P0.8La0.2O2.3 on top of GaN was studied in dielectric-dependent PBE0 (remark: a learned potential made the glass), where its calculated Eg of the dielectric equals 9.032 eV.

Within dielectric-dependent PBE0, Al0.6Si0.4O1.7 on top of InAs (remark: a learned potential made the glass; this method failed its lab check) is found to have a calculated Eg of the dielectric of 8.140 eV.

Sc0.9Al0.1O1.5 on top of 4H-SiC was studied in dielectric-dependent PBE0 (remark: a learned potential made the glass), where its calculated Eg of the dielectric equals 5.960 eV.

Within dielectric-dependent PBE0, Al0.7Y0.3O1.5 on top of 4H-SiC (remark: a learned potential made the glass) is found to have a calculated Eg of the dielectric of 6.579 eV.

Within dielectric-dependent PBE0, Al0.6Be0.4O1.3 on top of 4H-SiC (remark: a learned potential made the glass) is found to have a calculated Eg of the dielectric of 7.649 eV.

Within dielectric-dependent PBE0, Ti0.6Nb0.4O2.2 on top of GaN (remark: a learned potential made the glass) is found to have a calculated Eg of the dielectric of 5.002 eV.

Ti0.6Hf0.4O2 on top of 1L-WSe2 was studied in dielectric-dependent PBE0 (remark: a learned potential made the glass; this method failed its lab check), where its calculated Eg of the dielectric equals 4.914 eV.

Within dielectric-dependent PBE0, Ta2Ti2O9 on top of GaSb (remark: a learned potential made the glass; this method failed its lab check) is found to have a calculated Eg of the dielectric of 5.151 eV.

Within dielectric-dependent PBE0, Tm0.9Nb0.1O1.6 on top of Ge (remark: a learned potential made the glass; this method failed its lab check; 4f levels left out) is found to have a calculated Eg of the dielectric of 5.630 eV.

Ge0.6Al0.4O1.8 on top of Si was studied in dielectric-dependent PBE0 (remark: a learned potential made the glass; this method failed its lab check), where its calculated Eg of the dielectric equals 6.662 eV.

amorphous GaInO3 on SiGe3 was studied in dielectric-dependent PBE0 (remark: a learned potential made the glass; this method failed its lab check), where its calculated Eg of the dielectric equals 3.382 eV.

Ta0.9Be0.1O2.01N0.22 on top of 1L-WSe2 was studied in dielectric-dependent PBE0 (remark: a learned potential made the glass; this method failed its lab check), where its calculated Eg of the dielectric equals 4.673 eV.

Within dielectric-dependent PBE0, Ti0.6Ga0.4O1.8 on top of 4H-SiC (remark: a learned potential made the glass) is found to have a calculated Eg of the dielectric of 5.157 eV.

Within dielectric-dependent PBE0, AlO1.29N0.14 on top of SiGe (remark: a learned potential made the glass; this method failed its lab check) is found to have a calculated Eg of the dielectric of 6.478 eV.

Ga0.7La0.3O1.5 on top of 1L-WS2 was studied in dielectric-dependent PBE0 (remark: a learned potential made the glass; this method failed its lab check), where its calculated Eg of the dielectric equals 5.065 eV.

Within dielectric-dependent PBE0, amorphous Ti0.9La0.1O1.95 on GaN (remark: a learned potential made the glass) is found to have a calculated Eg of the dielectric of 4.751 eV.

Within dielectric-dependent PBE0, amorphous Zr0.6Si0.4O1.71N0.19 on 4H-SiC (remark: a learned potential made the glass) is found to have a calculated Eg of the dielectric of 6.043 eV.

Within dielectric-dependent PBE0, Mg0.8Y0.2O1.1 on top of GaN (remark: a learned potential made the glass) is found to have a calculated Eg of the dielectric of 5.653 eV.

Zr0.8Hf0.2O2 on top of GaN was studied in dielectric-dependent PBE0 (remark: a learned potential made the glass), where its calculated Eg of the dielectric equals 5.525 eV.

ScTaO4 on top of SiGe was studied in dielectric-dependent PBE0 (remark: a learned potential made the glass; this method failed its lab check), where its calculated Eg of the dielectric equals 5.741 eV.

amorphous Ta0.9Hf0.1O2.45 on Si3Ge was studied in dielectric-dependent PBE0 (remark: a learned potential made the glass; this method failed its lab check), where its calculated Eg of the dielectric equals 5.625 eV.

Within dielectric-dependent PBE0, amorphous BeO on monolayer WS2 (remark: a learned potential made the glass; this method failed its lab check) is found to have a calculated Eg of the dielectric of 8.335 eV.

Within dielectric-dependent PBE0, Lu0.9Si0.1O1.55 on top of Ge (remark: a learned potential made the glass; this method failed its lab check) is found to have a calculated Eg of the dielectric of 5.879 eV.

Within dielectric-dependent PBE0, Hf0.6In0.4O1.8 on top of GaN (remark: a learned potential made the glass) is found to have a calculated Eg of the dielectric of 4.527 eV.